Within r2SCAN, monoclinic Os2As3P (No. 6) is found to have an effective electron mass at 9° to the a* axis of 0.58 mₑ, an effective electron mass in the b direction of 0.73 mₑ and an electron effective mass at 9° from the c axis of 1.7 mₑ.